First-principles data

* BaIn2P2 in P21/m, at T = 300 K: r2SCAN+rVV10 force from third-order IFCs as % of that from second-order IFCs at classical thermal displacements 19, percentage share of four-phonon interactions in the scattering of heat-conducting phonons 9, off-diagonal contribution to lattice thermal conductivity in percent 4
* LiY3Si2O8F2 in C2/c, n-type conduction: r2SCAN + spin-orbit coupling largest ratio of power factor to scattering time at 300 K 3.1 ×10¹⁰ W/(m K² s), largest ratio of power factor to scattering time at 600 K 6.6 ×10¹⁰ W/(m K² s), largest ratio of power factor to scattering time at 900 K 8.9 ×10¹⁰ W/(m K² s)
* Bi3In3S8 in R-3m, p-type carriers: HSE06 + spin-orbit coupling Seebeck coefficient (1e+18 cm⁻³ doping, 300 K) -4 μV/K, Seebeck coefficient (1e+19 cm⁻³ doping, 300 K) -4 μV/K, Seebeck coefficient (1e+20 cm⁻³ doping, 300 K) -4 μV/K, Seebeck coefficient (1e+21 cm⁻³ doping, 300 K) -4 μV/K
* Sr3TbRhO6 in R-3c, at T = 600 K: r²SCAN a-axis phonon thermal conductivity κph 2.2 W/m-K, LTC along the b-axis 2.2 W/m-K, c-axis lattice thermal conductivity 3.8 W/m-K
* Bi3ScS6 in R-3, p-type carriers: HSE06 + spin-orbit coupling largest ratio of power factor to scattering time at 300 K 19 ×10¹⁰ W/(m K² s), largest ratio of power factor to scattering time at 600 K 25 ×10¹⁰ W/(m K² s), largest ratio of power factor to scattering time at 900 K 28 ×10¹⁰ W/(m K² s)
* Cr2F5 (chromium(II,III) fluoride) in C2/c, at T = 300 K: r2SCAN+U median speed of the phonons responsible for heat conduction along the easiest heat-flow direction 2.5 km/s, median relaxation time of heat-carrying phonons along the highest-κ direction 2.5 ps
* CsAlH4 in Pnma: r²SCAN Cs-projected ⟨ωph⟩ 48 1/cm, Al-projected ⟨ωph⟩ 220 1/cm, H-projected ⟨ωph⟩ 951 1/cm
* CuAuIn2Te4 in I-4: r2SCAN+rVV10 distance to the convex hull 25 meV atom⁻¹, E_coh per atom 3.19 eV atom⁻¹, mass per unit volume 6.65 g/cm^3, formation energy E_f calculated with spin–orbit coupling (SOC) -0.278 eV atom⁻¹
* InSbO4 (indium antimonate) in P21/c, n-type conduction: r2SCAN + spin-orbit coupling Seebeck coefficient (1e+18 cm⁻³ doping, 900 K) -454 μV/K, Seebeck coefficient (1e+19 cm⁻³ doping, 900 K) -261 μV/K, Seebeck coefficient (1e+20 cm⁻³ doping, 900 K) -100 μV/K
* Sr2SnS3 in Immm: r2SCAN + spin-orbit coupling intrinsic carrier concentration at 900 K 6.4e+15 per cm³
* GeSi64 in P-43m, at 300 K: r²SCAN Λ_median of heat-carrying phonons 27 nm, median group velocity of heat-carrying phonons 3.1 km/s, median relaxation time of heat-carrying phonons 9.7 ps
* NiB4O7 in Cmcm, at T = 600 K: r2SCAN+U 50% quantile of the κL-weighted phonon frequency distribution 123 1/cm, 90% quantile of the κL-weighted phonon frequency distribution 471 1/cm